HSE06-D3(BJ)//r²SCAN+rVV10 with a ωB97M-V cluster correction run on α-cristobalite SiO2(101) with 4.9 single silanols per nm², etch step (*O)2SiF2 + H(g) → (*O)SiHF2 + *O• (H• breaking the Si-O back bond, from the Si side; once the site has reacted with 1 HF), 1.63 nm² cell (remark: not checked against measurements) finished: reactant adsorption energy before reaction (negative means binding) = -0.01 eV, reaction energy relative to the separated reactants = 1.86 eV
HSE06-D3(BJ)//r²SCAN+rVV10 with a ωB97M-V cluster correction run on Si(100)-(2×1):H with one H per dimer atom, etch step (*Si)2(*SiH)Si(OH) + HF(g) → (*Si)(*SiH)SiF(OH) + *SiH (HF breaking the Si-Si back bond), 1.18 nm² surface cell (remark: not checked against measurements) finished: E_ads of the reactant (negative if bound) = -0.49 eV, product energy relative to the separated reactants = -0.82 eV
rev-vdW-DF2//r²SCAN+rVV10 run on Si0.5Ge0.5(100)-(2×1) with one F per dimer atom, etch step F2(g) → F (on a further Ge) + F (on its neighbour Si and the site's own Ge), with the surface's Si-Ge (the named bond) parted (the first reaction of F2 near the Ge-Si back bond of (*Si)2(*SiF)GeF), at a site where one Si atom starts bonded to Si at 2.35, Ge at 2.39, Ge at 2.40, Ge at 2.40 Å, 1.22 nm² cell (remark: not checked against measurements; one random arrangement of the alloy) finished: reactant adsorption energy before reaction (negative means binding) = -0.19 eV, reaction energy relative to the separated reactants = -4.86 eV